DFT results

1. gas-phase dissociative ionization e⁻ + GaMe(OH2) → GaMe⁺ + H2O + 2 e⁻: r2SCAN-D4//ωB97X-D3(BJ) (remark: not checked against measurements) E_th (thermochemical, 0 K) 7.96 eV
2. amorphous MoO3 with 4.1 × 10¹⁴ OH/cm² (model of Mo native oxide), HfCl4 adsorbed on a full inhibitor layer of acetylacetone (enol) (bound by Hacac + OH* → C5H7O2* + H2O; 4.1 per nm²), less one molecule per cell,, 1.46 nm² cell: r2SCAN+rVV10 (remark: not checked against measurements; a better pose may have been missed; one patch of a glass that a learned potential made; the inhibitor has turned some surface atoms into loose molecules, and may etch; the reference layer relaxed to a lower form) molecular adsorption energy, E(surface + molecule) − E(surface) − E(molecule) -1.14 eV
3. BSG oxide with a 4:15 B-to-Si atomic ratio (simulation cell Si30B8O72), reaction B-O + HF → B-F + H-O of one molecule with one B-O bond, at one 1.36 Å bond picked as typical, with the attacked B bonded to 3 O, and the leaving O to 1 B and 1 Si at an angle of 145° to the bond: transition-state theory on r2SCAN+rVV10 (remark: not checked against measurements; the glass is a bond-switching model; the attacked bond doesn't fully break; no tunnelling or back reaction) pre-exponential factor including the ZPE term at 900 °C (log10 of the value in s⁻¹) 12.3
4. reaction Al(CH3CH(CH2)CH3)(EtCp)* → Al(CH3CH(CH2)CH3)* + (EtCp)* on Al/Ni-terminated NiAl(110): harmonic transition-state theory on rev-vdW-DF2 (remark: this method missed its lab check on barriers) log10 of the forward rate coefficient in s⁻¹ at 200 °C 8.2, log10 of the forward rate coefficient in s⁻¹ at 300 °C 8.9, log10 of the forward rate coefficient in s⁻¹ at 400 °C 9.4, log10 of the backward rate constant in site⁻¹ s⁻¹ at 300 °C and unit coverages 9.1
5. aqueous oxidation of the Si-Si bond of Si(OH)F-Si on an edge of a ten-atom cage cut from silicon and capped with H, as on a (100) face (a cluster model of silicon) by peracetic acid, 3 further explicit waters, etchant at 1 mol/L, multistep oxidation: LC-ωPBE-D3(BJ)/SMD//B3LYP-D4 (remark: this method missed its lab check) relative Gibbs energy of the pre-reactive complex (25 °C, separated reactants as zero) 15.8 kJ mol⁻¹, ΔG‡(TS1) vs. separated reactants (Si–O formation + H transfer, 25 °C) 46.6 kJ mol⁻¹, Gibbs free energy change for forming the intermediate adduct from the separated reactants at 25 °C 39.3 kJ mol⁻¹, G_rel of TS2 (Si–O formation + Si–Si scission + O–O scission + H transfer, 25 °C, zero at isolated reactants) 84.6 kJ mol⁻¹, G(product complex) − G(separated reactants) at 25 °C -496.9 kJ mol⁻¹
6. interstitial O in a stack of orthorhombic Hf0.5Zr0.5O2 between W(001) electrodes with 6.0 more O per nm², 3.0 Å inside the electrode from interface 1, 7.5×10¹³ per cm²: DFT-HSE06 (remark: one site in one model; includes a wider rearrangement of the stack; not checked against measurements) defect formation energy at the electrode Fermi level, referenced to O2 molecules 0.29 eV
7. Ir(cyclo[CCH2CH2CHCHCH2CH2CH])Cp adsorbed on Ir(211): RPBE//rev-vdW-DF2 (remark: the same calculation in rev-vdW-DF2 missed its lab check) formation energy relative to Ir(s), CH4(g) and H2(g) 14.50 eV
8. gas-phase reaction SiF(CH3)3 → C2H6 + SiFCH3: RPBE//PBE0-D3(BJ) (remark: not checked against measurements) enthalpy change for the reaction at 298 K 216.2 kJ mol⁻¹
9. 5-layer stack of WS2 in AbA BcB CbC BaB AcA stacking, sites lettered from the bottom, anions in capitals: rev-vdW-DF2 with spin-orbit coupling (remark: not checked against measurements) average electrostatic potential at the atoms of layer 2 relative to those of layer 1 (layers numbered from the bottom) -51.9 mV, average electrostatic potential at the atoms of layer 3 relative to those of layer 2 (layers numbered from the bottom) -0.7 mV, average electrostatic potential at the atoms of layer 4 relative to those of layer 3 (layers numbered from the bottom) -60.1 mV, average electrostatic potential at the atoms of layer 5 relative to those of layer 4 (layers numbered from the bottom) -68.5 mV
10. gas-phase reaction Al(tBu)3 + H2O → Al(tBu)2(OH) + isobutane: transition-state theory on ωB97M-V//PBE0-D3(BJ) (remark: not checked against measurements; the reactants first form a complex; the barrier from the reactants' complex may be much higher) common logarithm of the pseudo-unimolecular rate constant in s⁻¹ at 200 °C with the co-reactant at 100 Pa 3.9, common logarithm of the pseudo-unimolecular rate constant in s⁻¹ at 300 °C with the co-reactant at 100 Pa 3.6, common logarithm of the pseudo-unimolecular rate constant in s⁻¹ at 400 °C with the co-reactant at 100 Pa 3.4
11. O-covered RuAl(110) at a coverage of 1.0 O atoms/nm², starting from the clean surface, 1.00 nm² cell: RPBE//r2SCAN+rVV10 (remark: r2SCAN+rVV10 missed its lab check on level shifts; r2SCAN+rVV10's magnetism here may be an artefact) work function 4.70 eV, change in work function from the unmodified surface 0.12 eV
12. polar orthorhombic (Pca21) Hf0.25Zr0.75O2 with Ge on 6.25% of the cation sites, stress-free, one quasi-random Zr23Hf7Ge2O64 cell, uniform polarization reversal through the tetragonal structure: DFT (LDA) (remark: the same calculation in r2SCAN+rVV10 missed its lab check; real films switch at far lower fields) theoretical intrinsic coercivity from the steepest slope of the polarization-reversal path, forward 11.1 MV/cm, intrinsic coercive field from max. dE/dP along the path, backward switching 9.7 MV/cm
13. Co(0001) at a terrace loading of 1.2 Cl/nm², etch step *CoCl2 + *Cl → CoCl3(g) (the Co is an adatom, and takes Cl from the terrace), 0.84 nm² cell: RPBE//r2SCAN+rVV10 (remark: not checked against measurements) surface reaction energy before product desorption 0.33 eV
14. the gas-phase dissociative electron attachment e⁻ + PH2(OH) → PH2⁻ + OH: r2SCAN-D4//ωB97X-D3(BJ) (remark: not checked against measurements) E_th (thermochemical, 0 K) 2.45 eV
15. surface reaction TiF* → Ti* + F* on the Si/Ti-terminated Ti5Si3(0001) surface: RPBE//rev-vdW-DF2 (remark: its magnetic state may differ from rev-vdW-DF2's) activation energy from the adsorbed reactant 0.70 eV
16. bare W(110), HfI4 adsorbed on a full inhibitor layer of butanal (bound by butanal → C4H7O* + ½ H2; 4.0 per nm²), 1.48 nm² cell, gas at 10 Pa: transition-state theory on optB88-vdW//r2SCAN+rVV10 (remark: not checked against measurements; with estimated vibrations) log10 θ_eq of the intact molecule at 250 °C, neglecting reactions -9.9
17. CsCl-type LaTl, r2SCAN structure: PBEsol + Boltzmann transport with a constant relaxation time (remark: the same calculation in r2SCAN missed its lab check on Hall coefficients for a constant mean free path; the mean Hall coefficient's sign depends on the scattering that is assumed) initial slope dρ_H/dB of the ordinary Hall resistivity at 295 K (negative if electron-like) -12.2 ×10⁻¹⁰ m³/C
18. N,N'-diisopropyl-N'',N''-dimethylguanidine adsorbed on α-cristobalite SiO2(101) with 4.9 single silanols per nm², coverage 0.61 per nm², intact: r2SCAN+rVV10 (remark: at best metastable, as a reacted form is lower in r2SCAN+rVV10) sum of the net atomic Bader charges over the adsorbate 0.14 e, adsorption-induced vacuum level shift -0.67 eV
19. reaction Rh(Me-amd)(CO)2(g) + 6 N2O(g) → Rh(s) + 4 CO2(g) + 2 HCN(g) + 7/2 H2(g) + 6 N2(g), Me-amd: N,N'-dimethylacetamidinate: optB88-vdW//rev-vdW-DF2 (remark: this method missed its lab check, putting depositions too far uphill) ZPE-uncorrected reaction energy (electronic energies only) -11.65 eV, ΔG_rxn (200 °C, each gas at 1 bar) -18.16 eV, ΔG_rxn (300 °C, each gas at 1 bar) -19.29 eV, ΔG_rxn (400 °C, each gas at 1 bar) -20.43 eV
20. a free-standing (011) film of 8 cation layers cut from polar orthorhombic (Pca21) HfO2, polar axis c, with 1 × (F⁻ added on the positive face and O replaced by F on the negative face) per 37 Å² cell: HSE06 on r2SCAN+rVV10 geometries (remark: not checked against measurements) surface energy γ (mean of both faces, relative to the crystal and free HF and H2O at 0 K) 0.91 J/m^2, E_form referenced to monoclinic P21/c bulk and free molecular HF and H2O at 0 K 335.1 meV per cation, parent-crystal ΔE vs. bulk monoclinic (P21/c) 72.4 meV per cation, vacuum-level shift on going from the negatively to the positively polarised face 2.24 eV
21. WSi2 (space group I4/mmm), free-standing 1.28 nm diameter [001] nanowire, 75 atoms per repeat, as W25Si50: RPBE on rescaled r2SCAN geometries (remark: this method missed its lab check on elements' work functions) work function 4.32 eV
22. amorphous In-Ga-Zn-O (In:Ga:Zn = 2:2:1), Ga atom (bonded to 4 O; 4.00 Å from the defect) at interstitial H (charge +1; as a hydroxyl; nearest metals Ga at 2.3 Å, Ga at 2.5 Å, Zn at 2.6 Å, In at 2.7 Å and Zn at 3.2 Å): DFT-r2SCAN (remark: not checked against measurements; a learned potential made the glass; without the cell's charged background, about 0.2 eV higher per unit of positive charge; with the core hole its sign may differ) initial-state Ga 1s binding energy relative to the average for gallium in the defect-free film 0.14 eV, defect-induced initial-state shift in the Ga 1s binding energy of the same atom 0.01 eV
23. amorphous In-Ga-Zn-O (In:Ga:Zn = 1:3:6), Ga atom (neighbours O at 1.83, 1.83 and 1.85 Å; H at 1.69 Å; nearest metal Zn at 3.02 Å; 1.69 Å from the defect) at an O vacancy holding one H (charge 0; as H on metal; the missing O was bonded to 1 Ga and 3 Zn; nearest metals Zn at 1.8 Å, Ga at 1.9 Å, Zn at 2.2 Å, Zn at 2.7 Å and Zn at 3.5 Å): HSE06 on r2SCAN geometries (remark: a learned potential made the glass; it may ionize in a larger cell; this form is never the stable one in HSE06) l = 0 component of the spin population in the atom's PAW augmentation sphere 0.015 electrons, α minus β p-electron population in the atom's PAW sphere 0.025 electrons, on-site d spin population (PAW sphere) 0.005 electrons
24. bare (100) face of TiN, reaction [C2H3O2]* + MoF6 → F* + [C2H3O2]MoF5* at a full inhibitor layer of acetic acid (bound by AcOH → C2H3O2* + ½ H2; 5.6 per nm²), 1.78 nm² cell: r2SCAN+rVV10 (remark: not checked against measurements; from a constrained structure, not a true saddle) transition-state energy relative to the separated reactants -1.25 eV